Computed values

At the HSE06 on r2SCAN geometries level, a Ga atom (bonded to 4 O; 3.05 Å from the defect) at interstitial H (charge -1; as a hydroxyl; nearest metals Zn at 2.2 Å, Ga at 2.3 Å, Zn at 2.5 Å, Zn at 2.6 Å and Zn at 2.7 Å) in gallium zinc oxide (amorphous, 1 Ga per 5 Zn) (remark: such values missed their lab check; a learned potential made the glass; metals trap two of the electrons, and in HSE06 such forms are almost never as stable as charge +1; includes a lasting rearrangement of the glass) shows a quadrupole coupling C_Q of ⁷¹Ga of 14.6 MHz.
At the r2SCAN meta-GGA level, Al (aluminum) [Fm-3m, No. 225] (under (001)[110] shear, all other stress components relaxed) (remark: past the first instability in r2SCAN) shows a strain normal to the plane (at 21% shear strain) of 5.1 %, a strain normal to the plane (at 22.5% shear strain) of 5.8 %, a strain normal to the plane (at 24.5% shear strain) of 6.8 % and a strain normal to the plane (at 28% shear strain) of 8.5 %.
At the B3LYP-D4/C-PCM level, the third transition state in the aqueous cleavage of the Si-Si bond of Si(OSiH3)2(SiH3)-SiH3 (a cluster model of silicon under its native oxide) by OH⁻ (3 further explicit waters, etchant at 1 mol/L, associative path; at this point: H transfer) shows a Si-Si distance (bond to the leaving group) of 4.080 Å and a magnitude of the imaginary frequency of 678 cm-1.
According to HSE06 hybrid DFT, interstitial Co in Si2ON2 (disilicon dinitride oxide) [Cmc21, No. 36] (remark: a lower state may be missing; a charge may not be stable; the carriers may be the host's own; this method missed its lab check) has a lowest stable charge of -3 e.
According to optB88-vdW//rev-vdW-DF2, MoO2I2 adsorbed on Si-terminated hexagonal MoSi2(10-11) (remark: the same calculation in rev-vdW-DF2 missed its lab check on binding energies) has a harmonic free energy of adsorption at 10 Pa (200 °C) of -2.12 eV, a harmonic free energy of adsorption at 10 Pa (300 °C) of -1.82 eV and a harmonic free energy of adsorption at 10 Pa (400 °C) of -1.53 eV.
According to ωB97X-D3(BJ), the saddle point for the gas-phase SiBr4 + Zn(C2H5)2 → SiBr3CH2CH3 + Zn(C2H5)Br ligand-exchange reaction (on the singlet surface) has a magnitude of the imaginary frequency of 191 cm-1, a Br-Zn distance (additional bond between the two reactants) of 2.77 Å, a Br-Zn Mayer bond order (additional bond between the two reactants) of 0.23, a Si-Zn distance (additional bond between the two reactants) of 2.75 Å, a Si-Zn Mayer bond order (additional bond between the two reactants) of 0.13 and a total Hirshfeld charge on the first reactant's atoms of -0.03 e.
According to r2SCAN meta-GGA, wurtzite Al0.75Sc0.25N alloyed with La at 8.33% of the cation sites ((0001) film, ε_xx = ε_yy = 0%, single SQS cell (Al32Sc12La4N48)) (remark: the same calculation in r2SCAN+rVV10 missed its lab check) has an electromechanical coupling kt² of 13.7 %.
At the transition-state theory with Eckart tunneling on ωB97M-V//ωB97X-D3(BJ) level, the gas-phase conversion of Ru(trimethylenemethane)(CO)2 to RuH(NH2)(trimethylenemethane)(CO)2 by oxidative addition of NH3 (tmm: trimethylenemethane) (remark: this method missed its lab check on rates; may be far slower at low pressure; the pair may be trapped as a complex) shows a log10 of the rate constant in cm³ molecule⁻¹ s⁻¹ (100 °C, high-pressure limit) of -27.6, a log10 of the rate constant in cm³ molecule⁻¹ s⁻¹ (200 °C, high-pressure limit) of -24.7, a log10 of the rate constant in cm³ molecule⁻¹ s⁻¹ (300 °C, high-pressure limit) of -22.7 and a log10 of the rate constant in cm³ molecule⁻¹ s⁻¹ (400 °C, high-pressure limit) of -21.2.
At the r2SCAN+rVV10 level, the etch step (*N)2SiF2 + HF(g) + H2O(g) → (*N)SiF3 + *NH + H2O(g) (HF breaking the Si-N back bond, with H2O as the proton's relay; once the site has reacted with 1 HF) on amorphous Si3N4 slab bearing 4.3 NH2 and 4.3 NH per square nanometer of surface (fourfold-coordinated Si, initially 1.59/1.61 Å from its F neighbors and 1.73/1.75 Å from its N neighbors, 1.73 Å bond dissociates, 1.16 nm² simulation cell) (remark: one patch of a glass that a learned potential made; one site of one small amorphous model; the surface is metastable, as it has a lower form) shows a Si-F distance at the transition state (a bond that the reaction forms) of 2.48 Å, a O-H distance at the transition state (a bond that the reaction forms) of 1.04 Å, a N-H distance at the transition state (a bond that the reaction forms) of 1.08 Å, a F-H distance at the transition state (a bond that the reaction breaks) of 1.39 Å, a O-H distance at the transition state (a bond that the reaction breaks) of 1.73 Å and a Si-N distance at the transition state (a bond that the reaction breaks) of 1.84 Å.
According to LC-ωPBE-D3(BJ)/SMD//B3LYP-D4, the reaction of NH3 with SiF3–OSiH3 (model compound for SiO2) that cleaves the Si–O linkage in aqueous solution (3 additional explicit water molecules, 1 M etchant, associative mechanism) (remark: this method missed its lab check; the change with temperature is unreliable) has a log10 of the Eyring rate per bond in s⁻¹ (80 °C, 1 mol/L of etchant) of 1.2.
At the B2GP-PLYP-D3(BJ)//ωB97X-D3(BJ) level, the process e⁻ + AuCl(PF3) → AuCl + PF3⁻ (dissociative attachment, gas phase) (remark: not checked against measurements) shows a thermochemical threshold energy at 0 K of 2.81 eV.
At the ωB97X-D3(BJ) level, gaseous SnMe3(OMe) (name: methoxotrimethyltin) shows a Hirshfeld charge on the Sn atom of 0.59 e, a Hirshfeld charge on each methyl ligand of -0.11 e and a Hirshfeld charge on the methoxo ligand of -0.28 e.
According to r2SCAN-D4//ωB97X-D3(BJ), the gas-phase ion-pair formation e⁻ + Hf(MeCp) → Hf⁺ + MeCp⁻ + e⁻ (remark: not checked against measurements; an atom's spin-orbit lowering may be too small) has a thermochemical threshold energy at 0 K of 9.24 eV.
At the scalar-relativistic r2SCAN level, a free pair of neutral vanadium and palladium atoms (putative electronic ground state) shows an energy of the next electron configuration found above the lowest (1.6 Å apart) of 0.28 eV, an energy of the next electron configuration found above the lowest (1.8 Å apart) of 0.04 eV and an energy of the next electron configuration found above the lowest (2 Å apart) of 0.08 eV.
According to r2SCAN meta-GGA, near-interface N vacancy in SiO2/GaN(1-100) (3.3 Å into the GaN from interface 1, total charge +2, reaction: H in the N vacancy → the vacancy + H on a nearby anion) (remark: one path at one site in one model; not checked against measurements) has a forward barrier of 1.99 eV, a reverse barrier of 1.11 eV and a reaction energy (final less initial state) of 0.88 eV.
According to DD-PBE0 on HSE06 geometries, a vacancy of O next to a vacancy of O in HfO2 [Pca21] (charge +1, spin 1/2, on the O site with 3 Hf at a mean 2.10 Å and the O site with 4 Hf at a mean 2.18 Å, about C1 symmetry, nucleus: Hf with 6 O at 2.10 to 2.21 Å, with the most spin) (remark: hardly checked against measurements for such a metal; the electron may be partly the host's own; the orbital term is left out, and may be large; the isotropic part lacks core polarization) has an isotropic ¹⁷⁷Hf hyperfine coupling a of 165 MHz and an axial ¹⁷⁷Hf hyperfine coupling b (A∥ = a + 2b) of 11.7 MHz.